formula	symmetry	system	functional	computed band gap [eV]
ordered Zr0.8Ti0.2O	C2/m	-	vdW-DF	0.00
Ni4Si	I4/m	(110) surface, 3.8 Å film	DFT (r2SCAN)	0.00
TlO3Cl	R3m	-	rVV10	4.32
LaSc2Al3	P4/mmm	(110) surface, film 12.2 angstroms in thickness	hybrid DFT (HSE06)	0.00
Zr2Pt2AlBi	I-42d	(110) surface, film 4.5 angstroms in thickness	DFT (PBEsol)	0.00
Co6CuAg	Pmm2	-	DFT (r2SCAN)	0.00
Mg4Se3O	Pm-3m	-	hybrid DFT (HSE06)	2.49
MgYCu4	F-43m	-	hybrid DFT (HSE06)	0.00
CdAt2	R-3m	two-dimensional structure, 2-layer-thick film	HSE06+D3	2.54
Cu3Si	Pm-3m	(111) surface, film 10.4 angstroms in thickness	hybrid DFT (HSE06)	0.00
ZrTaSi	I4/mmm	(001) surface, 14.6 Å film	GAM	0.00
Au8Ag	I4/mmm	(110) surface, 18.3 Å film	hybrid DFT (HSE06)	0.00